Computed values

We ran r²SCAN+rVV10//rev-vdW-DF2 on the reaction Al(N(CH3)2)3* + RhCl3* → Al(N(CH3)2)3Cl* + RhCl2* on Al/Rh-terminated RhAl(110) (remark: the same calculation in rev-vdW-DF2 missed its lab check; only an estimate, as no saddle converged) and found that its reaction barrier referenced to the separately adsorbed reactants is 0.35 eV.

When Si on Ga's site at the extrinsic stacking fault on (111) in GaAs (F-43m) (charge +1) is calculated with PBEsol on rescaled r²SCAN geometries (VASP) (remark: not checked against measurements; uncertain by about 0.005 eV from the potential step across the fault), the dopant segregation energy at the site closest to the fault plane, taken from the side of the polar fault with the lower dopant energy, negative values meaning segregation is favored is -0.017 eV.

We ran RPBE ΔSCF on r²SCAN+rVV10 geometries on a C atom (bonded to O and W, and to 2 Si and Ti of the surface; one of 2 alike) of intact adsorbed W(CO)6 on clean (001) face of TiSi₂ in the C54 structure (coverage 0.64 per nm²) (remark: its lab check passed, but had no case like this; the thin slab distorts; the surface is metastable, as it has a lower form; at best metastable, as a reacted form is lower) and found that its binding energy of the C 1s photoemission line (zero at the Fermi level, calibrated using one measured line) is 284.14 eV.

When the reaction Al(CH3)2Cl2* + Cu* → Al(CH3)Cl2* + Cu(CH3)* on Al-terminated θ-CuAl2(001) is calculated with harmonic transition-state theory on r²SCAN+rVV10//rev-vdW-DF2 (remark: the same calculation in rev-vdW-DF2 missed its lab check on barriers; the surface itself rearranges), the log10 of the forward rate coefficient in s⁻¹ per surface site at 200 °C, for unit coverages of the reactants is -0.3, the log10 of the forward rate coefficient in s⁻¹ per surface site at 300 °C, for unit coverages of the reactants is 2.0, the log10 of the forward rate coefficient in s⁻¹ per surface site at 400 °C, for unit coverages of the reactants is 3.6 and the log10 of the backward rate constant in site⁻¹ s⁻¹ at 300 °C and unit coverages is 2.7.

We ran ωB97M(2)//PBE0-D3(BJ) on the gas-phase reaction HfCl3(NEt2) → HfCl3(NHEt) + C2H4 (remark: not checked against measurements) and found that its reaction enthalpy at 298 K is 86.5 kJ mol⁻¹.

When a Zn atom (neighbours O at 1.91, 1.94, 2.05 and 2.07 Å; nearest metal Zn at 2.86 Å; 2.52 Å from the defect) at interstitial H (charge +1; as a hydroxyl; nearest metals Zn at 2.5 Å, Zn at 2.5 Å, Zn at 2.5 Å, Zn at 2.6 Å and Zn at 2.7 Å) in amorphous oxide of In and Zn in the atomic ratio 1:3 is calculated with r2SCAN (remark: not checked against measurements; a learned potential made the glass; without the cell's charged background, about 0.2 eV higher per unit of positive charge; with the core hole its sign may differ), the initial-state contribution to the Zn 1s binding energy shift from the average over Zn atoms in the defect-free film is -0.07 eV and the Zn 1s binding energy shift in the initial-state approximation, relative to the same atom without the defect is -0.16 eV.

We ran r²SCAN+rVV10 on PMe3 adsorbed on hydroxylated α-Al2O3(0001), with 15.3 bridging OH per nm² (coverage 0.73 per nm², intact) and found that its slab deformation energy is 0.04 eV, its deformation energy of the adsorbate is 0.01 eV, its adsorbate-surface interaction energy relative to the deformed fragments is -0.68 eV and its change in nonlocal dispersion energy on adsorption is -0.28 eV.

We ran DD-PBE0 on r²SCAN geometries on an extra Be atom in amorphous SiO2 (charge 0, mean over cells) (remark: not checked against measurements; a learned potential made the glass; an electronic state is unsure; a lower path may be missing) and found that its activation barrier for moving 10 Å from the ground-state site is 4.14 eV.

When SiHCl₃/a-SiO₂ (dried surface, strained exposed Si, 1.4 free OH nm⁻²) (coverage 0.69 per nm², intact) is calculated with rev-vdW-DF2//r²SCAN+rVV10 (remark: the same calculation in r2SCAN+rVV10 missed its lab check; one small patch, and a learned potential made the glass; the surface is metastable, as it has a lower form; at best metastable, as a reacted form is lower in r2SCAN+rVV10), the Ead (negative values indicate attraction to the surface) is -0.50 eV.

We ran ωB97M-V//r²SCAN+rVV10 on the reaction SiH2CH3* + H* → SiH2* + CH4(g) (elimination from an adsorbed fragment; the group's CH3 leaves with the other site's H) at the two atoms of one dimer (Ge-SiH2CH3 and Ge-H) on otherwise H-terminated Si(001)-(2×1) (2.36 nm² cell) (remark: not checked against measurements; the path's product lies well above the lowest) and found that its reaction energy ΔEr to the isolated products is 1.97 eV, its pre-desorption reaction energy (to adsorbed products) is 1.82 eV and its energy required to desorb the gaseous product is 0.14 eV.

We ran r²SCAN+rVV10 on an adatom of H on free-standing monolayer 1T-HfSe2 (remark: depends on the cell's size; not checked against measurements) and found that its binding energy of the free neutral atom to the sheet (positive if bound) is 1.16 eV.

We ran DD-PBE0 on HSE06 geometries on a N–vacancy defect pair (N_C–Va_C) in 4H-SiC (4H polytype, charge 0, spin 1/2, on the hexagonal site of C and the quasi-cubic site of C, about Cs symmetry, nucleus: Si with 4 C at 1.88 to 1.91 Å, 3.11 Å from the atom with the most spin, mean of 2 alike) (remark: the isotropic part lacks core polarization) and found that its isotropic HFCC of ²⁹Si is -10.3 MHz and its ²⁹Si anisotropic HFCC A_aniso (A∥ = A_iso + 2A_aniso) is -0.93 MHz.

We ran B2GP-PLYP-D3(BJ)//ωB97X-D3(BJ) on the gas-phase electron-impact dissociative ionization WH₄ + e⁻ → WH₃⁺ (rearranged) + H + 2e⁻ (remark: not checked against measurements; a ground state's spin is unsure) and found that its thermodynamic energy threshold E_thr at 0 K is 11.44 eV.

When the gas-phase reaction e + CHClI → CHCl + I⁺ + 2e is calculated with ωB97M-V//ωB97X-D3(BJ) (remark: not checked against measurements; a ground state's spin is unsure), the thermodynamic energy threshold E_thr at 0 K is 12.57 eV.

We ran HSE06 on the Zn–vacancy pair (Zn_Si–Va_Si) in diamond cubic Si (in its lowest form at each charge) (remark: the spin is unsure) and found that its lowest eigenvalue of the elastic dipole tensor in charge state -2, with the Fermi level at the VBM (positive for lattice expansion) is -13.2 eV, its intermediate principal value of the force dipole tensor (elastic dipole, positive for dilation of the crystal) in the -2 charge state, EF at the valence band top is -4.2 eV and its P1 in the -2 charge state for EF = Ev (elastic dipole principal values ordered P1 ≥ P2 ≥ P3, positive for dilatation of the crystal) is -4.2 eV.

We ran ωB97M-V//ωB97X-D3(BJ) on the gas-phase dissociative electron attachment e⁻ + SbCl2(SH) → SbCl2⁻ + SH (remark: not checked against measurements; a ground state's spin is unsure) and found that its thermodynamic energy threshold E_thr at 0 K is 0.67 eV.

When an O atom (bonded to 1 In, 1 Ga and 2 Zn at 1.90 to 2.19 Å) in a-InGaZnO (In:Ga:Zn = 2:1:3) (defect-free, quenched sample 1) is calculated with LAK on r²SCAN geometries (remark: such values missed their lab check; a learned potential made the glass), the ¹⁷O quadrupolar coupling constant C_Q is -1.31 MHz.

We ran RPBE ΔSCF on r²SCAN+rVV10 geometries on a C atom (bonded to 3 H and N; one of 2 alike) of intact adsorbed HNMe2 on adsorbate-free Cu (111) facet (coverage 1.14 per nm²) (remark: not checked against measurements) and found that its core-level C 1s binding-energy shift (relative to C bonded to 3 H and N in gaseous HNMe2, after adding the adsorbate-free surface's work function) is -0.92 eV.

We ran PBEsol on Zr diffusing interstitially in anatase TiO₂ (I4₁/amd, No. 141) (path: the lowest for long-range travel, charge +4) (remark: not checked against measurements) and found that its lowest eigenvalue of the saddle-point elastic dipole tensor relative to the orientation-averaged ground state (positive for lattice expansion) is -14.2 eV, its middle eigenvalue of ΔP = P_saddle − ⟨P_ground state⟩, with ⟨ ⟩ the average over orientations (positive for lattice expansion) is -2.5 eV and its largest principal value of the saddle-point elastic dipole tensor relative to the orientationally averaged ground-state dipole tensor (positive for lattice expansion) is 6.0 eV.

When an O atom (bonded to 2 In and 1 Ga; 3.10 Å from the defect) at interstitial H (charge -1; as H on metal; nearest metals In at 1.8 Å, Ga at 2.3 Å, Ga at 2.9 Å, In at 3.0 Å and Ga at 3.2 Å) in amorphous oxide of In and Ga in the atomic ratio 1:1 is calculated with HSE06 on r²SCAN geometries (remark: such values missed their lab check; a learned potential made the glass; usually not the lowest form at this charge), the ¹⁷O quadrupolar coupling constant C_Q is 5.00 MHz.

We ran LC-ωPBE-D3(BJ)/SMD//B3LYP-D4 on the aqueous cleavage of the Si-O bond of SiF3-OSiF3 (a cluster model of SiO2) by F⁻ (3 further explicit waters, etchant at 1 mol/L, associative path) (remark: this method missed its lab check; the change with temperature is unreliable) and found that its log10 of the reaction rate per bond in 1/s from the Eyring equation at 80 °C with 1 M etchant is 6.3.

We ran ωB97M-V//ωB97X-D3(BJ) on the gas-phase dissociation RhCp(N2) → Rh(N2) + Cp (remark: not checked against measurements; a ground state's spin is unsure) and found that its D_0 is 2.97 eV.

We ran r²SCAN-D4//ωB97X-D3(BJ) on gaseous Se(NH2)2 (name: diamidoselenium) (remark: not checked against measurements; the ion is at best metastable; a dipole-bound anion wouldn't show in this basis) and found that its adiabatic electron affinity is 0.01 eV.

When one Li atom on free-standing monolayer 1H-WS2 with one S vacancy in the upper face (where it lands from below) is calculated with r²SCAN+rVV10, the net Bader charge of Li is 0.91 e, the Hirshfeld magnetic moment of Li is 0.00 Bohr magnetons, the net spin magnetization is 1 Bohr magnetons, the nearest-neighbor Li–S distance is 2.37 Å and the nearest-neighbor Li–W distance is 3.01 Å.